Calculated properties

formula, symmetry, system, theory, remark, result, lab value
MgSiO3 (magnesium metasilicate), C2/m, "(100) surface plane, 10.3 Å slab", rigid-ion Morse (force field), -, surface energy 1.23 J/m2, -
WC-type NbN, P-6m2, "(11-20) surface, 8.9 Å film", DFT-PBE, -, work function 4.07 eV, NbN (phase not stated): work function = 3.92 eV
ordered Ta0.5Nb0.5N, Imm2, "(100) surface plane, 5.9 Å slab", DFT-PBEsol, -, density of states within about 0.2 eV of the Fermi level 0.544 states/eV per atom, -
anatase-type ZrO2, I41/amd, "neutral O vacancy, 30-atom cell, Zr-rich", DFT-r2SCAN, doubtful: it includes the strain energy of another functional's geometry, formation energy 1.16 eV, -
Hf6NiSb2, P31m, "neutral Hf vacancy (14-fold site), 27-atom cell", DFT (LDA), -, density of states within about 0.4 eV of the Fermi level 0.764 states/eV per atom, -
Sr2Pd2In, C2/c, "Ag substituting for Pd, 25% Ag", PW91, -, density of states within about 0.4 eV of the Fermi level 0.521 states/eV per atom, -
ordered MoSeTe0.5S0.5, -, two-dimensional crystal, DFT-PBE, -, energy of mixing from MoSeTe and MoSeS as such sheets 24.71 meV/atom, -
ordered AlP0.5As0.25Sb0.25, P-42m, "selenium incorporated on the phosphorus sublattice (Se_P), 1-in-8 replacement", SCAN, doubtful: it includes the strain energy of another functional's geometry, substitution energy 0.50 eV, -
Mg6Zn2Te7Se, Imm2, -, DFT-r2SCAN, -, formation energy -0.83 eV/atom, -
PtNiGeSi, Pmc21, "(010) surface plane, 17.7 Å slab", DFT-PBEsol, -, surface energy 1.99 J/m2, -
C11b Cr2Al, I4/mmm, "(100) surface, 7.3 Å film", DFT-PBEsol, doubtful, surface energy 3.14 J/m2, -
In2Al3P3As2, R3m, -, DFT-PBEsol, -, lowest optical phonon at the zone centre (negative if imaginary) 40.54 cm⁻¹, -